| Formula | Space group | Functional | Result |
|---|---|---|---|
| NaBaScBr6 | P-31c | GGA-PBE | volumetric mass density 3.54 g/cc; energy above the convex hull of competing phases 32 meV atom⁻¹; crystal binding energy relative to isolated atoms 3.56 eV per atom |
| Ti5MoSb2 | I4/mcm | r²SCAN | volumetric mass density 6.63 g/cc; energy above the convex hull of competing phases 63 meV atom⁻¹; crystal binding energy relative to isolated atoms 4.65 eV per atom; density of states at the Fermi level 0.64 per eV per atom |
| Mn3FeSnSb3 | C2/c | r²SCAN | volumetric mass density 7.04 g/cc; energy above the convex hull of competing phases 86 meV atom⁻¹; crystal binding energy relative to isolated atoms 3.25 eV per atom; density of states at the Fermi level 0.48 per eV per atom |
| ZrRhB | P63/mmc | r²SCAN | volumetric mass density 7.80 g/cc; energy above the convex hull of competing phases 385 meV atom⁻¹; crystal binding energy relative to isolated atoms 6.35 eV per atom; density of states at the Fermi level 0.94 per eV per atom |
| Sr2ZrCl8 | P2_1/c | r2SCAN+rVV10 | volumetric mass density 2.90 g/cc; energy above the convex hull of competing phases 51 meV atom⁻¹; crystal binding energy relative to isolated atoms 4.38 eV per atom |
| Mn2Rh3Ge | P-3m1 | r²SCAN | volumetric mass density 9.86 g/cc; energy above the convex hull of competing phases -18 meV atom⁻¹; crystal binding energy relative to isolated atoms 5.02 eV per atom; density of states at the Fermi level 0.25 per eV per atom |
| tetragonal Mn2FeGa | I-4m2 | r²SCAN | volumetric mass density 7.59 g/cc; crystal binding energy relative to isolated atoms 3.62 eV per atom; density of states at the Fermi level 0.32 per eV per atom |
| Li3Al2CrO6 | C2/m | r²SCAN | volumetric mass density 3.73 g/cc; energy above the convex hull of competing phases 6 meV atom⁻¹; crystal binding energy relative to isolated atoms 5.48 eV per atom |